DFT results

Calculations on hexagonal Fe₃Ge₂ (space group P6̄m2) with DFT-PBEsol yield an atomic volume of 13.0 Å³ per atom. Calculations on tetragonal Ge₂In₆O₉V (space group I4/mmm) with PBE+U yield an atomic volume of 15.8 Å³ per atom. Calculations on fcc Cu with r2SCAN+rVV10 yield an elastic stiffness coefficient c44 of 97.54 GPa, a Hill-averaged Poisson ratio of 0.345, a polycrystalline P-wave velocity of 5.223 km s⁻¹, a transverse elastic wave velocity in the polycrystal of 2.543 km s⁻¹ and a Debye characteristic temperature from elastic data of 378.6 K. Experimentally, Cu (Fm-3m) has a C44 of 75.8 GPa (fcc), a Poisson's ratio of 0.34 (fcc, 293 K), a longitudinal speed of sound of 4.7 km/s (polycrystal, 293 K), a transverse speed of sound of 2.26 km/s (293 K, isotropic solid) and a Debye temperature of 315 K (fcc, 298 K). With DFT-PBEsol, we obtain for CoNiB2 (space group P21/m) (-2.4% uniaxial strain along [001]) a strain energy per atom of 4.913 meV/atom and a uniaxial stress (tension positive) of -8.645 GPa. With WC, we obtain for orthorhombic LiNa₅S₆ (space group Amm2) (remark: doubtful: it includes the strain energy of another functional's geometry) a formation energy per atom of -0.86 eV/atom. With DFT-PBEsol, we obtain for monoclinic S₂SeSn₃ (space group C2/m) (C2/m order) an atomic volume of 24.4 Å³ per atom. Calculations on Ti3MoSi4 (space group Pmmm) with DFT (LDA) yield a formation energy per atom of -0.52 eV/atom. Calculations on Na2GeS3 (space group Cmc21) with MACE-MPA-0+D3(BJ) (machine-learned potential) yield a B_0 of 33 GPa. With PBE+D3(BJ), we obtain for hexagonal MoS₂Se₂W (space group P6̄m2) (+2% uniaxial strain along [1-100]) a lowest zone-centre optic mode frequency (negative when imaginary) of 28.43 cm⁻¹. Calculations on monoclinic Ag₅CuSn₂ (space group P2₁/m) (+2.4% uniaxial strain along [001]) with DFT (r2SCAN) yield an electronic DOS in a window of about ±0.4 eV centered on the Fermi energy of 0.245 states/eV per atom. With optB88-vdW, we obtain for cubic Cl₆Cs₂NaY (space group Fm3̄m) (on the lattice of Cs2NaLaCl6) (remark: doubtful) an electron effective mass m* of 2.67 m_e. Calculations on ZrSiC2 (space group P3m1) (+1% biaxial strain in the (0001) plane) with MACE-MPA-0 (machine-learned potential) yield a lowest zone-centre optic mode frequency (negative when imaginary) of 28.94 cm⁻¹.